DFT results

compound & symmetry & case & functional & result \\
\hline
Ge3C & R-3m & - & r2SCAN & electronic density of states near the Fermi level (within about 0.2 eV) 0.051 states/eV per atom \\
Ti2Se & P4/nmm & cell parameters taken from Zr2Se & LDA & electronic density of states near the Fermi level (within about 0.2 eV) 0.667 states/eV per atom \\
MoGe & Pm-3m & cell parameters taken from MoSi & r2SCAN & electronic density of states near the Fermi level (within about 0.2 eV) 1.118 states/eV per atom \\
Ni3Co4Ge2 & P-3m1 & - & LDA & electronic density of states near the Fermi level (within about 0.2 eV) 1.238 states/eV per atom; electron spin polarization in an energy window around EF -53.35 %; largest atomic spin magnetic moment 1.114 μB \\
Cu4Bi & I4/m & - & HSE06 & electronic density of states near the Fermi level (within about 0.2 eV) 0.233 states/eV per atom; C11 110.2 GPa; C12 65.84 GPa; C13 86.12 GPa; C33 93.52 GPa; C44 27.04 GPa \\
ZrRhPdAu & Pmmm & -1.6% uniaxial strain along [010] & LDA & electronic density of states near the Fermi level (within about 0.2 eV) 0.186 states/eV per atom; mean carrier speed at the Fermi energy 3.629 10⁵ m/s \\
Sc3C2 & P-3m1 & - & HSE06 & electronic density of states near the Fermi level (within about 0.2 eV) 0.216 states/eV per atom \\
ordered SrCd2Al0.5In0.5Si & C2 & cell parameters taken from Sr2Zn4AlInSi2 & HSE12 & electronic density of states near the Fermi level (within about 0.2 eV) 0.170 states/eV per atom \\
Z-phase TaCrN & - & biaxially strained by -0.5% in the (100) plane & HISS & electronic density of states near the Fermi level (within about 0.2 eV) 0.261 states/eV per atom; energy difference ΔE with respect to the unstrained lattice 1.118 meV per atom; average in-plane stress (tensile positive) -3.412 GPa \\
YPt4In & F-43m & - & HSE06 & electronic density of states near the Fermi level (within about 0.2 eV) 0.469 states/eV per atom; polycrystalline shear modulus in the Voigt-Reuss-Hill approximation 62.21 GPa; E_Hill 167.2 GPa; C11 234.0 GPa; C12 150.9 GPa; C44 81.54 GPa \\
TaV2S6 & R-3 & - & r2SCAN+rVV10 & electronic density of states near the Fermi level (within about 0.2 eV) 0.464 states/eV per atom; electron spin polarization in an energy window around EF 95.37 %; largest atomic spin magnetic moment 1.422 μB \\
AlNiP & P63/mmc & on the lattice of MgNiP & LDA & electronic density of states near the Fermi level (within about 0.2 eV) 0.522 states/eV per atom; largest atomic spin magnetic moment 0.000 μB \\